{"formula": "Pd8Al2Ge", "sg": "Immm, #71", "xc": "r2SCAN", "4d-projected local density of states at the Fermi level per eV per palladium atom": 0.27, "3p-projected local density of states at the Fermi level per eV per aluminum atom": 0.28, "4s-projected local density of states at the Fermi level per eV per germanium atom": 0.092, "4p-projected local density of states at the Fermi level per eV per germanium atom": 0.43}